Computed values

formula	space group	case	method	electron affinity [eV]
SnMgO2	P21/m	(010) surface, 3.5 Å film	PBE+D3(BJ)	2.98
boron antimonide	-	Si at the B position (Si_B) in a sheet, 1/16 substitution	PBEsol	4.62
ordered GaP0.5As0.5(11-20) slab	#160	9.7 Å slab	r2SCAN	4.28
Si3Ge2Sn(11-20) slab	#156	H-terminated 8.1 Å slab	PBE	3.43